Calculated properties

With HISS, we obtain for C_O-H complex near the a-Al2O3/a-InGa3Zn2O8 interface (1.0 Å into the amorphous InGa3Zn2O8 from interface 1) (remark: one site in one model; a metastable level in HSE06; includes a wider rearrangement of the stack; the same calculation in HSE06 missed its lab check) an E(0/-1) − E_V, with E_V of amorphous InGa3Zn2O8 of 2.73 eV.
With PBEsol on r2SCAN geometries, we obtain for Pt diffusing by the vacancy mechanism in Ta2AlC (space group P63/mmc, #194) (on Al's site, paired with a vacancy of Al) (remark: the same calculation in r2SCAN missed its lab check) a diffusion activation energy at constant vacancy concentration of 0.76 eV.
With DFT (LDA), we obtain for a bilayer of SnSSe (S-Sn-Se from the bottom) on ZrSe2 in AbC CaB stacking (sites lettered from the bottom, anions in capitals, strained to a common lattice) (remark: not checked against measurements; rough, as the gap is nearly or fully closed) a ΔE_stack vs. AbC AbC of 100.24 meV per unit cell, an interlayer distance between facing atomic planes of 3.513 Å and an electrostatic potential offset between vacuum plateaus (top minus bottom) of 311.5 mV.
With r2SCAN+rVV10, we obtain for a rearranged configuration of a-Al2O3 with surface OH after HF adsorption at 3.6 molecules/nm² (1.11 nm² cell) (remark: a rebuilt layer, which a real surface needn't reach; from a provisional projection; one patch of a glass that a learned potential made) a ⟨ICOHP⟩ of intact Al–O back bonds, before modification, surface Al sites taking up 2 added F of -6.08 eV and an ICOHP_avg,after of retained Al–O back bonds for surface Al coordinated by 2 added F of -5.74 eV.
Calculations on a pair made of the O vacancy and a Sr-for-Hf substitution in ordered Hf0.5Zr0.5O2 (space group Pc, #7) (polar orthorhombic phase, Hf and Zr in alternate (001) planes, charge -1, spin 1/2, on the O site with 2 Hf and 1 Zr at a mean 2.11 Å, about C1 symmetry, nucleus: O with 2 Hf at 2.04 to 2.26 Å and 2 Zr at 2.15 to 2.27 Å, 5.48 Å from the atom with the most spin) with r2SCAN on HSE06 geometries (remark: in a test radical the isotropic part was over 25% off the all-electron value) yield an isotropic ¹⁷O hyperfine constant A_iso of -9.78 MHz and a ¹⁷O dipolar hyperfine coupling T (A∥ = a_iso + 2T) of -1.52 MHz.
Calculations on the reaction O-Mn(iPr-amd)* + H2S → O-Mn(SH)* + HiPr-amd (co-reactant's ligand exchange; following O-H* + Mn(iPr-amd)2 → O-Mn(iPr-amd)* + HiPr-amd; the grafted Mn is bonded to one O and one OH of the surface; iPr-amd = N,N'-diisopropylacetamidinato) on α-cristobalite SiO2(101) surface with a single-silanol density of 4.9 nm⁻² (1.63 nm² cell) with HSE06-D3(BJ)//r2SCAN+rVV10 (remark: r2SCAN+rVV10 missed its lab check on barriers; a barrierless path may exist; a lower path may exist) yield a transition-state energy relative to the adsorbed state of 0.22 eV, a ΔE_TS with reactants at infinite separation as reference of -0.25 eV, a reverse barrier from the adsorbed products of 1.30 eV and an overall energy barrier including desorption (largest rise from any state to a later one) of 1.91 eV.
With transition-state theory on r2SCAN+rVV10, we obtain for the reaction B-C + HBr → B-Br + H-C of one molecule with one B-C bond in amorphous Si28B24N54C8H10 cell representing SiBCN with 8 at.% H (at one 1.61 Å bond picked for a low transition state and for a low product, with the attacked B bonded to 2 N and 1 C, and the leaving C to 4 B at angles of 109°, 111° and 118° to the bond) (remark: not checked against measurements; the glass is a bond-switching model; this glass's gap and easiest reactions may be those of defects; may be several orders of magnitude too high; no tunnelling or back reaction) an intrinsic rate constant at 25 °C with the molecule in place at the bond (log10 of the value in s⁻¹) of -22.9 and a base-10 logarithm of the per-bond reaction rate in s⁻¹ under equilibrium with the gas phase (p = 1 bar, T = 25 °C) of -22.9.
Calculations on Hf0.5Zr0.5O2, tetragonal, S.G. P42/nmc, 12.5% of cation sites occupied by Ce (clamped to the polar phase's (111) plane at +2% biaxial strain, in its own lowest orientation, one quasi-random Hf14Zr14Ce4O64 cell) with DFT-r2SCAN (remark: the same calculation in r2SCAN+rVV10 missed its lab check; the tetragonal cell is distorted, and is tetragonal only on average) yield an energy relative to the polar orthorhombic Pca2_1 film of 10.1 meV per formula unit.